Simulation summary

An In atom (bonded to 6 O; 3.49 Å from the defect) at interstitial H (charge -1; as a hydroxyl; nearest metals Ga at 2.3 Å, In at 2.4 Å, In at 2.5 Å, In at 2.7 Å and In at 2.8 Å) in amorphous In-Ga oxide (In:Ga = 2:1) was studied in LAK on r2SCAN geometries (remark: such values missed their lab check, which had only other elements; a learned potential made the glass; it may ionize in a larger cell; metals trap two of the electrons, and in HSE06 such forms are almost never as stable as charge +1), where its quadrupole coupling C_Q of ¹¹⁵In equals -203 MHz.
An In atom (bonded to 6 O; 3.91 Å from the defect) at two interstitial H from a split H2 (charge 0; as one H on metal and a hydroxyl; the metals nearest to either H are Zn at 1.8 Å, In at 2.0 Å, Zn at 2.5 Å, In at 2.6 Å and In at 2.6 Å) in indium zinc oxide (amorphous, 2 In per 1 Zn) was studied in HSE06 on r2SCAN geometries (remark: such values missed their lab check, which had only other elements; a learned potential made the glass), where its quadrupole coupling C_Q of ¹¹⁵In equals 229 MHz.
Within LAK on r2SCAN geometries, an In atom (bonded to 7 O; 3.92 Å from the defect) at interstitial H (charge -1; as a hydroxyl; nearest metals In at 2.4 Å, Zn at 2.4 Å, In at 2.5 Å, Ga at 2.6 Å and In at 3.1 Å) in amorphous In-Ga-Zn-O (In:Ga:Zn = 3:2:1) (remark: such values missed their lab check, which had only other elements; a learned potential made the glass; metals trap two of the electrons, and in HSE06 such forms are almost never as stable as charge +1) is found to have a quadrupole coupling C_Q of ¹¹⁵In of 169 MHz.